First-principles data

α-cristobalite SiO2(101) with 4.9 single silanols per nm², reaction O-H* + ZnMe2 → O-ZnMe* + CH4 (first ligand exchange), 1.63 nm² cell / RPBE//r2SCAN+rVV10 (remark: not checked against measurements) / adsorption energy before reaction (negative if bound): 0.20 eV / reaction energy (from the separated reactants to the separated products): -0.79 eV / reaction energy (from the separated reactants to the adsorbed products, before desorption): -0.68 eV / desorption energy of the gaseous product: -0.11 eV
initially bare hexagonal La2O3(0001), after adsorbing 5.8 HCl per nm², 1.20 nm² cell / r2SCAN+rVV10 (remark: a rebuilt layer, which a real surface needn't reach) / mean Bader charge before the modification (surface O bonded to 1 H of the added atoms): -1.41 e / mean Bader charge after the modification (surface O bonded to 1 H of the added atoms): -1.35 e / mean length of the intact back bonds to La before the modification (surface O bonded to 1 H of the added atoms): 2.618 Å / mean length of the intact back bonds to La after the modification (surface O bonded to 1 H of the added atoms): 2.712 Å
bare Ir(111), surface Ir atom (bonded to 9 Ir, and to C and Ir of the adsorbate; 0.3 Å above the adsorbate-free surface's top heavy atom) beside intact adsorbed (1,3-cyclohexadiene)(methylcyclopentadienyl)iridium, coverage 0.98 per nm² / PBEsol ΔSCF on r2SCAN+rVV10 geometries (remark: its lab check passed, but had no case like this; partly dissociated, with a bond stretched by over 18%) / core-level Ir 4f7/2 binding energy (from the Fermi level, calibrated to one measured line): 60.48 eV / core-level Ir 4f7/2 binding-energy shift (relative to the substrate's own line): -0.33 eV
hafnium diboride (P6/mmm), nickel diffusion by exchange with a vacancy, on Hf's site, paired with a vacancy of Hf / r2SCAN meta-GGA / Bader charge of Ni (at the transition state): 0.00 e / magnetic moment of Ni (at the transition state): 0 μB / relaxation volume (at the transition state): 0.4 Å³ / shortest Ni-B distance (at the transition state): 2.12 Å / shortest Ni-Hf distance (at the transition state): 2.60 Å
molybdenum monocarbide (P-6m2), yttrium diffusion by exchange with a vacancy, on Mo's site, paired with a vacancy of Mo / optB86b-vdW on r2SCAN geometries (remark: not checked against measurements) / solute-vacancy binding energy (positive if they attract): 1.23 eV
cleavage of Si2H6* into SiH3SiH2* and H* on CsCl-structured RuSi(110) with Ru/Si termination and 13.4 preadsorbed O per nm², 0.97 nm² cell / harmonic transition-state theory on r2SCAN+rVV10//rev-vdW-DF2 (remark: the same calculation in rev-vdW-DF2 missed its lab check on clean surfaces' barriers; the layer has a lower arrangement that the search missed; the saddle has no imaginary mode on a rigid slab; the surface itself rearranges; may include a further rebuilding of the surface; any barrier to entering the layer is left out; DFT didn't follow the whole path) / log10 of the reaction probability per collision from the gas (300 °C, if the layer doesn't block it): -1.9
cubic diamond (carbon), complex of substitutional oxygen and substitutional oxygen, charge +1, Cs symmetry / RPBE at r2SCAN's lattice / mean distance from O to 2 C neighbours (for the defect's O with the shorter distance to its nearest C, 96-site cell, one k-point): 1.418 Å / mean distance from O to 3 C neighbours (for the defect's O with the longer distance to its nearest C, 96-site cell, one k-point): 1.526 Å
a-InGaZnO (In:Ga:Zn = 1:4:1), H atom (neighbours Ga at 1.70 Å (which has 5 O), Ga at 1.77 Å (5 O); nearest O at 2.20 and 2.30 Å) at an O vacancy with one H 3.7 Å away (charge 0; as H on metal; the missing O was bonded to 3 Ga; the metals nearest to the vacant site are Ga at 1.5 Å, Zn at 2.1 Å, Ga at 2.6 Å, Ga at 3.1 Å and In at 4.0 Å) / HSE06 on r2SCAN geometries (remark: a learned potential made the glass; this form is never the stable one in HSE06) / net s spin on the atom (in its PAW sphere): 0.002 electrons